Calculated properties

A Ga atom (bonded to 4 O; 3.61 Å from the defect) at an O vacancy holding one H (charge -1; as H on metal; the missing O was bonded to 3 In and 1 Ga; nearest metals In at 1.6 Å, In at 1.8 Å, In at 2.2 Å, Zn at 3.5 Å and Ga at 3.6 Å) in amorphous InGaZnO4 (a-InGaZnO4) was studied in r²SCAN (remark: not checked against measurements; a learned potential made the glass; metals trap two of the electrons, and in HSE06 such forms are almost never as stable as charge +1; without the cell's charged background, about 0.2 eV higher per unit of positive charge; with the core hole its sign may differ), where its initial-state ΔBE(Ga 1s) vs. the Ga mean in the defect-free film equals -0.01 eV and its Ga 1s binding energy shift in the initial-state approximation, relative to the same atom without the defect equals 0.09 eV.